First-principles data

Crystal & Case & Theory & Remark & s contribution to the local spin moment in the PAW sphere [electrons] & n$_p$↑ − n$_p$↓ within the atomic PAW sphere [electrons] \\
\hline
InGaZnO$_4$ in a low-density amorphous state at 5.24 g/cm³ & O atom (neighbours Ga at 1.91 Å (which has 3 O), Zn at 1.92 Å (4 O), Zn at 1.94 Å (3 O), Zn at 2.09 Å (4 O); 2.81 Å from the defect) at an O vacancy (charge +1; the missing O was bonded to 1 In, 1 Ga and 1 Zn; nearest metals Ga at 1.6 Å, Zn at 2.4 Å, In at 3.3 Å, Zn at 3.3 Å and Zn at 3.4 Å) & HSE06 on r2SCAN geometries & a learned potential made the glass; this form is never the stable one in HSE06 & 0.008 & 0.062 \\